Calculated properties

a mean-field microkinetic model on RPBE//rev-vdW-DF2 (worse than guessing on published processes) run on thermal (plasma-free) ALD of Ir on Ir(100), IrF6 + SiH4 chemistry, doses: 10 Pa for 2 s then 100 Pa for 10 s, with 5 s purges (remark: this model missed its lab check; some by-products' volatility is assumed; no growth of Ir, with solid Ir3Si4 favoured; that may be false, as this functional puts deposition too far uphill) finished: net Ir GPC at 200 °C = 0.018 atoms/nm²